Computed values

Within ωB97X-D3(BJ), gaseous Sn(SH)2 (name: bis(sulfanyl)tin) is found to have a charge on the Sn atom from Hirshfeld population analysis (HPA) of 0.32 e and a Hirshfeld charge on each SH ligand of -0.16 e.
gaseous SnEt3Cl (name: chlorotriethyltin) was studied in ωB97X-D3(BJ), where its charge on the Sn atom from Hirshfeld population analysis (HPA) equals 0.51 e, its net Hirshfeld charge on each C2H5 ligand equals -0.08 e and its charge on the Cl atom from Hirshfeld population analysis (HPA) equals -0.27 e.
Within ωB97X-D3(BJ), gaseous Sn(CH2SiMe3)Cl3⁻ (doublet, anion of: trichloro(trimethylsilylmethyl)tin) is found to have a charge on the Sn atom from Hirshfeld population analysis (HPA) of 0.35 e, a Hirshfeld charge on the trimethylsilylmethyl ligand of -0.30 e, a least positive Hirshfeld charge at a single Cl center of -0.38 e, a most positive Hirshfeld charge on a single Cl atom of -0.27 e, a Hirshfeld spin population on the Sn atom of 0.51 and a Hirshfeld spin population on the trimethylsilylmethyl ligand of 0.09.
gaseous Sn(OH)(dmap)⁺ (doublet, cation of: (1-dimethylamino-2-propoxo)(hydroxo)tin) was studied in ωB97X-D3(BJ), where its charge on the Sn atom from Hirshfeld population analysis (HPA) equals 0.74 e, its Hirshfeld charge on the hydroxyl group equals -0.13 e, its Hirshfeld charge on the 1-dimethylamino-2-propoxo ligand equals 0.39 e, its Hirshfeld spin population on the Sn atom equals 0.57, its Hirshfeld spin population of the OH ligand equals 0.19 and its Hirshfeld spin population on the 1-dimethylamino-2-propoxo ligand equals 0.25.
Within ωB97X-D3(BJ), gaseous SnMe3(acac) (name: (acetylacetonato)trimethyltin) is found to have a charge on the Sn atom from Hirshfeld population analysis (HPA) of 0.59 e, a lowest Hirshfeld charge on a single methyl ligand of -0.15 e, a most positive Hirshfeld partial charge among the CH3 ligands of -0.12 e and a Hirshfeld charge of the acetylacetonate ligand of -0.21 e.